## polar orthorhombic hafnium(IV) oxide (Pca2<sub>1</sub>, #29), nitrogen-for-oxygen substitution next to an interstitial hydrogen atom, charge -2, at a 4-fold site of O, C1 symmetry, local vibrational mode: the highest of 3
DFT-r2SCAN results
kinetic energy distribution (KED) fraction for the H atom in the defect: 0.98

## 4H-SiC (P63mc), P on Si's site next to interstitial C, 4H polytype, charge +1, Cs symmetry, local vibrational mode: the 3rd highest of 4, an asymmetric Si-C-Si stretch
DFT-r2SCAN results
remark: the ground state's spin is unsure; may lie within the host's longitudinal optical band
kinetic energy distribution (KED) fraction for the C atom in the defect: 0.75
mode KE fraction on one Si at 1.79 Å from defect C (higher of 2 values): 0.10
squared amplitude of the normalised mass-weighted eigenvector on a Si atom 1.79 Å from the defect C, smaller of 2 such values: 0.09
polar angle θ of the displacement relative to c (defect C): 90 °

## elemental silicon, substitutional bismuth atom next to an interstitial nitrogen atom, charge 0, Cs symmetry, local vibrational mode: the highest of 3
DFT-r2SCAN results
kinetic energy distribution (KED) fraction for the N atom in the defect: 0.80
squared amplitude of the normalized mass-weighted eigenvector on a Si atom 1.71 Å from the defect N: 0.08
squared amplitude of the normalized mass-weighted eigenvector on a Si atom 1.74 Å from the defect N: 0.07
squared amplitude of the normalized mass-weighted eigenvector on a Si atom 1.76 Å from the defect N: 0.04
angular deviation from ⟨111⟩ of the motion of the nitrogen atom in the defect: 8 °